DFT results

amorphous InGaZnO_x (In/Ga/Zn molar ratio 5/1/6), Zn atom (bonded to 4 O; 2.63 Å from the defect) at interstitial H (charge -1; as H on metal; nearest metals In at 1.8 Å, Ga at 2.2 Å, Zn at 2.6 Å, Zn at 2.7 Å and Ga at 2.9 Å)
functional: LAK on r²SCAN geometries
remark: such values missed their lab check; a learned potential made the glass; usually not the lowest form at this charge; the sign means little, as η is near 1
⁶⁷Zn quadrupolar coupling constant C_Q: -20.1 MHz

gallium zinc oxide (amorphous, 1 Ga per 2 Zn), Zn atom (bonded to 4 O; to 5 O without the defect; 2.73 Å from the defect) at an O vacancy (charge +2; the missing O was bonded to 4 Zn; nearest metals Zn at 2.4 Å, Zn at 2.5 Å, Zn at 2.7 Å, Zn at 2.8 Å and Zn at 3.2 Å)
functional: HSE06 on r²SCAN geometries
remark: such values missed their lab check; a learned potential made the glass; the sign means little, as η is near 1
⁶⁷Zn quadrupolar coupling constant C_Q: 26.3 MHz

amorphous InGaZnO_x (In/Ga/Zn molar ratio 2/1/2), Zn atom (bonded to 4 O at 1.96 to 2.12 Å), melt-quench model no. 7, without defects
functional: HSE06 on r²SCAN geometries
remark: such values missed their lab check; a learned potential made the glass
⁶⁷Zn quadrupolar coupling constant C_Q: -19.1 MHz

gallium zinc oxide (amorphous, 1 Ga per 5 Zn), Zn atom (with a share of the trapped electrons; neighbours O at 1.99, 2.00 and 2.19 Å; nearest metal Ga at 2.44 Å; 1.75 Å from the defect) at an O vacancy (charge 0; the missing O was bonded to 1 Ga and 3 Zn; nearest metals Ga at 1.6 Å, Zn at 1.7 Å, Zn at 2.6 Å, Zn at 2.8 Å and Ga at 3.2 Å)
functional: LAK on r²SCAN geometries
remark: such values missed their lab check; a learned potential made the glass
⁶⁷Zn quadrupolar coupling constant C_Q: 26.2 MHz
quadrupole asymmetry parameter η: 0.84

amorphous InGaZnO_x (In/Ga/Zn molar ratio 2/1/3), Zn atom (bonded to 4 O at 1.87 to 2.30 Å), melt-quench model no. 5, without defects
functional: DFT (r2SCAN)
remark: such values missed their lab check; a learned potential made the glass
⁶⁷Zn quadrupolar coupling constant C_Q: 37.2 MHz
quadrupole asymmetry parameter η: 0.86

amorphous In-Zn oxide (In:Zn = 5:1), Zn atom (bonded to 4 O; 3.37 Å from the defect) at interstitial H (charge -1; as a hydroxyl; nearest metals In at 2.6 Å, In at 3.0 Å, In at 3.0 Å, In at 3.3 Å and In at 3.3 Å)
functional: LAK on r²SCAN geometries
remark: such values missed their lab check; a learned potential made the glass; the structure isn't a minimum in HSE06; it may ionize in a larger cell; metals trap two of the electrons, and in HSE06 such forms are almost never as stable as charge +1; includes a lasting rearrangement of the glass
⁶⁷Zn quadrupolar coupling constant C_Q: -22.0 MHz

amorphous In-Ga-Zn oxide (In:Ga:Zn = 1:2:1), Zn atom (neighbours O at 1.85, 1.86 and 1.89 Å; nearest metal Ga at 2.99 Å; 2.54 Å from the defect) at an O vacancy (charge +2; the missing O was bonded to 2 In, 1 Ga and 1 Zn; nearest metals In at 2.3 Å, In at 2.5 Å, Ga at 2.5 Å, Zn at 2.5 Å and In at 3.3 Å)
functional: LAK on r²SCAN geometries
remark: such values missed their lab check; a learned potential made the glass
⁶⁷Zn quadrupolar coupling constant C_Q: 61.5 MHz
quadrupole asymmetry parameter η: 0.20

a-InGaZnO4 (cooling rate 3 K/ps), Zn atom (bonded to 3 O and 1 H; to 4 O without the defect; 1.79 Å from the defect) at an O vacancy holding one H (charge +1; as H on metal; the missing O was bonded to 1 In, 1 Ga and 1 Zn; nearest metals Ga at 1.9 Å, Zn at 1.9 Å, In at 2.2 Å, Ga at 3.5 Å and Ga at 3.5 Å)
functional: HSE06 on r²SCAN geometries
remark: such values missed their lab check; a learned potential made the glass
⁶⁷Zn quadrupolar coupling constant C_Q: 18.9 MHz

indium zinc oxide (amorphous, 1 In per 1 Zn), Zn atom (bonded to 4 O; 3.62 Å from the defect) at interstitial H (charge -1; as a hydroxyl; nearest metals In at 2.5 Å, In at 2.7 Å, In at 2.8 Å, In at 2.8 Å and In at 3.1 Å)
functional: DFT (r2SCAN)
remark: such values missed their lab check; a learned potential made the glass; it may ionize in a larger cell; metals trap two of the electrons, and in HSE06 such forms are almost never as stable as charge +1
⁶⁷Zn quadrupolar coupling constant C_Q: 22.0 MHz
quadrupole asymmetry parameter η: 0.53

amorphous In-Zn oxide (In:Zn = 1:2), Zn atom (with a share of the trapped electrons; neighbours O at 1.99, 2.00 and 2.44 Å; nearest metal Zn at 2.41 Å; 1.46 Å from the defect) at an O vacancy with one H 2.9 Å away (charge -1; as H on metal; the missing O was bonded to 1 In and 3 Zn; the metals nearest to the vacant site are Zn at 1.5 Å, Zn at 1.6 Å, Zn at 1.9 Å, In at 2.7 Å and In at 2.9 Å)
functional: LAK on r²SCAN geometries
remark: such values missed their lab check; a learned potential made the glass; metals trap two of the electrons, and in HSE06 such forms are almost never as stable as charge +1
⁶⁷Zn quadrupolar coupling constant C_Q: 31.7 MHz
quadrupole asymmetry parameter η: 0.70

amorphous Ga-Zn oxide (Ga:Zn = 1:1), Zn atom (bonded to 5 O at 1.93 to 2.28 Å), defect-free, quenched sample 5
functional: HSE06 on r²SCAN geometries
remark: such values missed their lab check; a learned potential made the glass
⁶⁷Zn quadrupolar coupling constant C_Q: 20.5 MHz

indium zinc oxide (amorphous, 1 In per 3 Zn), Zn atom (bonded to 4 O at 1.95 to 2.01 Å) (the lower in coupling of 2 such), melt-quench model no. 5, without defects
functional: HSE06 on r²SCAN geometries
remark: such values missed their lab check; a learned potential made the glass
⁶⁷Zn quadrupolar coupling constant C_Q: 13.0 MHz

amorphous In-Ga-Zn oxide (In:Ga:Zn = 1:3:6), Zn atom (bonded to 5 O at 1.99 to 2.40 Å), defect-free, quenched sample 8
functional: DFT (r2SCAN)
remark: such values missed their lab check; a learned potential made the glass
⁶⁷Zn quadrupolar coupling constant C_Q: 9.7 MHz
quadrupole asymmetry parameter η: 0.35

indium zinc oxide (amorphous, 1 In per 5 Zn), Zn atom (neighbours O at 1.95, 1.95 and 2.02 Å; H at 1.68 Å; nearest metal Zn at 3.02 Å; 1.68 Å from the defect) at an O vacancy holding two H (charge 0; as two H on metals; the missing O was bonded to 2 In and 2 Zn; nearest metals Zn at 1.9 Å, In at 2.2 Å, In at 2.5 Å, Zn at 2.7 Å and Zn at 3.6 Å)
functional: DFT (r2SCAN)
remark: such values missed their lab check; a learned potential made the glass; the sign means little, as η is near 1
⁶⁷Zn quadrupolar coupling constant C_Q: 11.3 MHz
quadrupole asymmetry parameter η: 0.95

amorphous InGaZnO_x (In/Ga/Zn molar ratio 1/1/4), Zn atom (bonded to 4 O; to 5 O without the defect; 2.44 Å from the defect) at an O vacancy with one H 3.6 Å away (charge -1; as H on metal; the missing O was bonded to 2 In and 2 Zn; the metals nearest to the vacant site are In at 1.8 Å, In at 2.1 Å, Zn at 2.3 Å, Zn at 2.4 Å and In at 3.5 Å)
functional: DFT (r2SCAN)
remark: such values missed their lab check; a learned potential made the glass; it may ionize in a larger cell; metals trap two of the electrons, and in HSE06 such forms are almost never as stable as charge +1
⁶⁷Zn quadrupolar coupling constant C_Q: 37.2 MHz
quadrupole asymmetry parameter η: 0.41

amorphous InGaZnO_x (In/Ga/Zn molar ratio 2/3/1), Zn atom (bonded to 5 O; 2.94 Å from the defect) at an O vacancy holding one H (charge +1; as H on metal; the missing O was bonded to 2 In and 2 Ga; nearest metals In at 2.1 Å, Ga at 2.2 Å, Ga at 2.4 Å, In at 2.5 Å and Zn at 2.9 Å)
functional: LAK on r²SCAN geometries
remark: such values missed their lab check; a learned potential made the glass; the sign means little, as η is near 1
⁶⁷Zn quadrupolar coupling constant C_Q: 10.3 MHz

indium zinc oxide (amorphous, 2 In per 1 Zn), Zn atom (bonded to 4 O; 3.90 Å from the defect) at two interstitial H from a split H2 (charge 0; as one H on metal and a hydroxyl; the metals nearest to either H are Zn at 1.8 Å, In at 2.0 Å, Zn at 2.5 Å, In at 2.6 Å and In at 2.6 Å)
functional: LAK on r²SCAN geometries
remark: such values missed their lab check; a learned potential made the glass
⁶⁷Zn quadrupolar coupling constant C_Q: -18.7 MHz

amorphous Ga-Zn oxide (Ga:Zn = 5:1), Zn atom (bonded to 4 O at 1.89 to 2.02 Å), defect-free, quenched sample 5
functional: DFT (r2SCAN)
remark: such values missed their lab check; a learned potential made the glass
⁶⁷Zn quadrupolar coupling constant C_Q: 18.0 MHz
quadrupole asymmetry parameter η: 0.70

amorphous InGaZnO_x (In/Ga/Zn molar ratio 3/1/1), Zn atom (bonded to 5 O; 3.92 Å from the defect) at an O vacancy with one H 2.1 Å away (charge -1; as H on metal; the missing O was bonded to 1 In and 3 Zn; the metals nearest to the vacant site are Zn at 1.6 Å, Zn at 1.9 Å, In at 2.0 Å, Zn at 2.7 Å and Zn at 3.3 Å)
functional: HSE06 on r²SCAN geometries
remark: such values missed their lab check; a learned potential made the glass; it may ionize in a larger cell; metals trap two of the electrons, and in HSE06 such forms are almost never as stable as charge +1; the sign means little, as η is near 1
⁶⁷Zn quadrupolar coupling constant C_Q: -7.0 MHz

amorphous InGaZnO_x (In/Ga/Zn molar ratio 4/1/1), Zn atom (bonded to 4 O; 3.39 Å from the defect) at an O vacancy (charge +2; the missing O was bonded to 3 In; nearest metals In at 2.3 Å, In at 2.5 Å, In at 2.8 Å, In at 3.0 Å and In at 3.1 Å)
functional: HSE06 on r²SCAN geometries
remark: such values missed their lab check; a learned potential made the glass
⁶⁷Zn quadrupolar coupling constant C_Q: -26.8 MHz